DFT results

| Crystal | Space group | System | Functional | Remark | Result |
|---|---|---|---|---|---|
| tetragonal Pt₂Ge | I4/mmm | - | BEEF-vdW | - | ΔHf -0.36 eV/atom |
| tetragonal HfFeNiSi₂ | I4̄m2 | uniaxial strain ∥ [001]: -2.4% | PBEsol | without LO-TO splitting | highest phonon wavenumber at q = 0 (without LO–TO splitting) 546 cm^-1 |
| monoclinic SrGdO₄ | Cm | same cell size and shape as SrLaO₄ | MACE-MPA-0 (machine-learned potential) | - | lowest zone-center optical phonon frequency (negative if imaginary) 81.61 cm^-1 |
| tetragonal TiTaV₂Ge₂ | P4mm | - | SevenNet-0 (machine-learned potential) | without LO-TO splitting | highest phonon wavenumber at q = 0 (without LO–TO splitting) 277 cm^-1 |